First-principles data

Within sX-LDA, a thin (010)-oriented layer of Ta₂SrO₆ (thickness ≈ 8 Å, indices referred to the ordered cell, Sb substituted for the outermost Ta) is found to have a computed band gap Eg of 3.9 eV.
Within LDA (VWN), the (111) surface of WFe3 (Pm-3m) (6.2 Å film) is found to have a net magnetic moment μ of 0.6 μ_B/atom.
Within BLYP, monoclinic AlZnLa(110) (#12) (thickness t = 11.8 Å) is found to have a density of states N(E) averaged over approximately EF ± 0.2 eV of 0.696 states/eV per atom.
A thin (100)-oriented layer of PdRhLaP₂ (thickness ≈ 8 Å, indices referred to the ordered cell, Y substituted for the outermost La) was studied in vdW-DF3-opt2, where its vacuum work function equals 4.7 eV.
orthorhombic GaSnInTe₃ (#42) was studied in HSE, where its mean atomic volume equals 29 A^3/atom.
Within HSE, trigonal PtRh₂Mn₃(101̄0) (#164) (thickness t = 11.1 Å) is found to have a net magnetic moment μ of 2.4 μ_B/atom.
Within GGA-PBEsol, a neutral Sr vacancy in Sr2FeAlO6 (P4/mmm) (40-atom cell) is found to have a mean outward NN displacement Δr around the defect of 0.053 angstrom and a largest atomic shift in the host crystal of 0.063 angstrom.
Within r²SCAN+D3(BJ)+SOC, Hg substituting for Al in chalcopyrite AlAgTe₂ (site fraction 1/8) (remark: doubtful: it includes the strain energy of another functional's geometry) is found to have a substitution energy E_sub of 1.4 eV.
orthorhombic Cd₂Mg₂S₃Se (#65) was studied in r²SCAN, where its unit-cell edge length a equals 7.643 angstrom, its cell parameter along the b axis equals 10.84 angstrom and its unit cell dimension c equals 3.823 angstrom.
Within r²SCAN, a neutral Ga-on-Al antisite (site 2 of 4) in rhombohedral Al₄Ga₃InP₈ (#160) (48 atoms per supercell, pure elements as reference) is found to have an E_form of 0.4 eV.
Within GGA-PBEsol, monoclinic Co₅Mn₂ (#12) is found to have a net magnetic moment μ of 1.1 μ_B/atom.
Within HISS, rhombohedral SnPbSSe(101̄0) (#166) (thickness t = 6.0 Å) is found to have a VBM depth below vacuum of 5.3 eV.